Crystal; Symmetry; Case; Functional; Remark; Work function Φ [eV]
Cu2Pt3; P4/m, #83; (110) face, 12.9-Å-thick slab; rev-vdW-DF2; -; 5.15
Rh8In; I4/mmm; (100) surface, 8.1 Å film; MVS; -; 4.24
ordered Hf0.25Zr0.5Ti0.25Te2; P2/m, #10; 2D sheet, 1L; vdW-DF-C09; doubtful; 4.89
ScZrZn2; Fm-3m; (110) surface, 9.3 Å film; r2SCAN+SOC; -; 3.96